First-principles data

Within r²SCAN, IrFeSc (Imma, No. 74) is found to have an elastic modulus c44 of 96.9 GPa, an elastic modulus c55 of 91.2 GPa and an elastic modulus c66 of 60.7 GPa. Sc₃MnO₇ (P2₁, No. 4) was studied in r2SCAN+U, where its elastic modulus c44 equals 97.5 GPa, its elastic modulus c55 equals 87.5 GPa, its elastic modulus c66 equals 98.7 GPa, its elastic modulus c15 equals -28.6 GPa, its elastic modulus c25 equals 0.2 GPa and its elastic modulus c35 equals -16.6 GPa.